Calculated properties

When rhombohedral LaOF(112̄0) surface (No. 166) (4.0 Å thick) is calculated with SevenNet-0 (machine-learned potential), the γ_surf is 0.67 J m-2.